First-principles data

compound, space group, system, method, result
PtV2Ti3B8, "Pmmm, no. 47", -, "a learned potential, on a structure that the potential relaxed and DFT didn't", "volume by a learned potential, on a structure that it relaxed and DFT didn't 9.15 Å³ per atom; formation energy by a learned potential, on a structure that it relaxed and DFT didn't -0.894 eV per atom; energy above rivals by a learned potential, on a structure that it relaxed and DFT didn't 56 meV per atom"
TaLaO4, "P2/c, no. 13", -, r2SCAN0, calculated least direct gap 6.97 eV; calculated band gap with spin-orbit coupling 6.68 eV; density 7.79 g/cm³; energy above competing phases -55 meV/atom
Cs3HfIBr6, P4/mbm, -, HSE06 hybrid DFT, calculated band gap 3.86 eV
AgBa2Sb, "Fm-3m, no. 225", "neutral V(Ag), Ag-rich", r2SCAN+rVV10, formation energy 0.13 eV
Cd3Hg2Au2Rh, "C2/m, no. 12", -, DFT (PBEsol), formation energy -0.07 eV per atom
CuLaS2, "P2_1/c, no. 14", (11-1) slab, r2SCAN meta-GGA, surface energy 0.47 J/m²
InNbN2, P63/mmc, -, r2SCAN meta-GGA, volume 11.5 Å³ per atom
VBO4, "Pnma, no. 62", -, r2SCAN+rVV10, density 2.87 g/cm³; energy above competing phases 47 meV/atom; cohesive energy 6.26 eV/atom
MgHgTe2, R-3m, -, HSE06 hybrid DFT, calculated least direct gap 1.63 eV; calculated band gap with spin-orbit coupling 1.06 eV
Li2Ni5O6, R-3m, -, r2SCAN+U+rVV10, shear modulus 89 GPa; Young's modulus 222 GPa
Rh3Mn4Te4, "I-42m, no. 121", -, r2SCAN meta-GGA, density 7.69 g/cm³; energy above competing phases 64 meV/atom; cohesive energy 3.92 eV/atom; states at Fermi level 0.38 per eV per atom
SrAl2S4, I422, -, r2SCAN meta-GGA, volume 23.6 Å³ per atom
Pt5Cd2AlSi7, P3m1, interstitial He, r2SCAN meta-GGA, binding energy of one added He atom -0.84 eV; volume that one added He atom takes up 3.9 Å³; change of the cell's net moment with one He atom added 0.00 μB
Si2PNCl2, "P3, no. 143", -, r2SCAN meta-GGA, bulk modulus 10 GPa
Al7As3S6, "F222, no. 22", -, r2SCAN+rVV10, bulk modulus 57 GPa
Cu3AsTe3Se, "R3m, no. 160", -, r2SCAN meta-GGA, bulk modulus 59 GPa